DFT results

| compound | symmetry | method | spin moment per V atom [μB] |
|---|---|---|---|
| C15 ZrV2 | Fd-3m | vdW-DF3-opt2 | 0.00 |